According to WC, PdPt2Co3O6 (C2/m, No. 12) (remark: doubtful) has a density of states N(E) averaged over approximately EF ± 0.4 eV of 0.286 states/eV per atom. According to PBEsol, CoNi3Si8 (Cmmm, No. 65) ([010] axis strained uniaxially by +1.6%) has a density of states N(E) averaged over approximately EF ± 0.4 eV of 0.197 states/eV per atom, an E(ε) − E(0) of 1.485 meV atom⁻¹ and an axial stress under uniaxial loading (tensile positive) of 2.203 GPa. At the LDA level, Fe3Ni3Se8 (C2/m) (-3% biaxial strain in the (001) plane) shows a density of states N(E) averaged over approximately EF ± 0.4 eV of 0.797 states/eV per atom, a spin polarization around the Fermi energy of -7.50 %, a maximum spin magnetic moment on a single atom of 0.542 μ_B and an avg. in-plane stress (+ = tension) of -7.222 GPa. At the LDA level, Nb2Pb4C3Ge3 (P3m1, No. 156) shows a density of states N(E) averaged over approximately EF ± 0.4 eV of 0.446 states/eV per atom. According to PBE, L12 Pt3Ni (Pm-3m) (+1% biaxial strain in the (001) plane) has a density of states N(E) averaged over approximately EF ± 0.4 eV of 1.473 states/eV per atom, a maximum spin magnetic moment on a single atom of 0.878 μ_B, an E(ε) − E(0) of 2.427 meV atom⁻¹ and an avg. in-plane stress (+ = tension) of 2.581 GPa. According to PBE, Hg2Mn2N (Cmmm, No. 65) has a density of states N(E) averaged over approximately EF ± 0.4 eV of 0.625 states/eV per atom and a maximum spin magnetic moment on a single atom of 4.027 μ_B. At the revPBE level, W4Hf3Si5 (Cm) shows a density of states N(E) averaged over approximately EF ± 0.4 eV of 0.499 states/eV per atom. At the PBE level, Ga2NSb (P3m1) shows a density of states N(E) averaged over approximately EF ± 0.4 eV of 0.308 states/eV per atom.